HSE06 hybrid DFT gives the Sc_Ti defect (site 1 of 2) in h-BaTiO3 (1 out of 6) a total magnetic moment per cell of 1 Bohr magnetons and a largest atomic spin magnetic moment of 0.142 Bohr magnetons.
r2SCAN meta-GGA predicts that the Sb_Zn defect (site 1 of 3) in tetragonal CdHgZn6Se8 [P-42m] (16.7% Sb substitution) has a total magnetic moment per cell of 0.960 Bohr magnetons and a largest atomic spin magnetic moment of 0.350 Bohr magnetons.
r2SCAN meta-GGA predicts that the Gd_Nb defect in monoclinic wolframite ScNbO4 (1 out of 4) has a total magnetic moment per cell of 5 Bohr magnetons and a largest atomic spin magnetic moment of 6.663 Bohr magnetons.
r²SCAN+rVV10 predicts that Au substituting for B (site 1 of 2) in BN [P-6m2] (5.56% Au) has a total magnetic moment per cell of 2 Bohr magnetons and a largest atomic spin magnetic moment of 0.354 Bohr magnetons.
DFT (PBEsol) predicts that the Sb_C defect in rhombohedral MgCN2 [R-3m] (1 out of 8) has a total magnetic moment per cell of 1 Bohr magnetons and a largest atomic spin magnetic moment of 0.217 Bohr magnetons.
DFT (PBEsol) predicts that the Mn_Co defect (site 3 of 3) in orthorhombic Co5CuAl6 [Cmmm] (5% Mn substitution) (remark: doubtful) has a total magnetic moment per cell of 1.007 Bohr magnetons.
r2SCAN meta-GGA predicts that the V_Zn (q = 0) defect (site 1 of 4) in triclinic Hg2Zn4S3Se3 [P1] (calculated in a cell of 24 atoms) (remark: doubtful: the moment doesn't fit the electron count, so bands are partly filled on this k-mesh) has a total magnetic moment per cell of 1.089 Bohr magnetons and a largest atomic spin magnetic moment of 0.173 Bohr magnetons.
optPBE-vdW predicts that the Y_Sr defect (site 3 of 3) in delta-SrSiO3 (1 out of 6) (remark: doubtful: the moment doesn't fit the electron count, so bands are partly filled on this k-mesh) has a total magnetic moment per cell of 0.889 Bohr magnetons and a largest atomic spin magnetic moment of 0.300 Bohr magnetons.
HSEsol gives the V_O (q = 0) defect in tetragonal LaCu2O4 [I41/a] (calculated in a cell of 28 atoms) a total magnetic moment per cell of 6 Bohr magnetons and a largest atomic spin magnetic moment of 0.688 Bohr magnetons.
r²SCAN+D3(BJ) gives the Pb_Bi defect (5-fold site) in monoclinic BiAt [C2/m] (1 out of 12) (remark: doubtful: the moment doesn't fit the electron count, so bands are partly filled on this k-mesh) a total magnetic moment per cell of 0.753 Bohr magnetons and a largest atomic spin magnetic moment of 0.212 Bohr magnetons.
DFT (PBEsol) gives the As_Se defect (next to 1 Rh and 2 Sb) in a sheet of RhSbSe4 (1 out of 24) (remark: doubtful) a total magnetic moment per cell of 0.499 Bohr magnetons and a largest atomic spin magnetic moment of 0.054 Bohr magnetons.
r2SCAN meta-GGA gives Gd substituting for Ca in Ca2Al2O5 [Ima2] (1 in 8) a total magnetic moment per cell of 8 Bohr magnetons and a largest atomic spin magnetic moment of 6.843 Bohr magnetons.
optB88-vdW gives the Al_C defect in hexagonal Y2CN2O2 [P63/mmc] (1 out of 6) (remark: doubtful) a total magnetic moment per cell of 0.394 Bohr magnetons and a largest atomic spin magnetic moment of 0.083 Bohr magnetons.
optB88-vdW gives the Ga_i (q = 0) defect in trigonal NaBaGaF6 [P312] (calculated in a cell of 27 atoms) a total magnetic moment per cell of 1 Bohr magnetons and a largest atomic spin magnetic moment of 0.416 Bohr magnetons.
r2SCAN meta-GGA predicts that orthorhombic Co25Pb2 [Immm] (closely spaced impurity pair) (remark: doubtful) has a total magnetic moment per cell of 45.3 Bohr magnetons and a defect–defect interaction energy (negative if attractive) of 0.336 eV.
HSE06 hybrid DFT predicts that Hg substituting for Ga (site 3 of 4) in Ga4Al3N5P2 [Cm] (1 in 8) (remark: doubtful) has a total magnetic moment per cell of 0.000 Bohr magnetons and a largest atomic spin magnetic moment of 0.103 Bohr magnetons.